{"formula": "Li6AsF3", "sg": "P4/nmm", "xc": "hybrid DFT (HSE06)", "calculated least direct gap [eV]": 2.75}
{"formula": "Hf2YbBaO6", "sg": "Pmc2_1", "xc": "hybrid DFT (HSE06)", "calculated least direct gap [eV]": 2.38, "density [g/cm³]": 9.16, "energy above competing phases [meV/atom]": 35}
{"formula": "AgRbSe", "sg": "P6_3/mmc", "xc": "DFT-PBE", "calculated least direct gap [eV]": 0.09}
{"formula": "Pd2Se3S", "sg": "P2_1", "xc": "hybrid DFT (HSE06)", "calculated least direct gap [eV]": 1.37}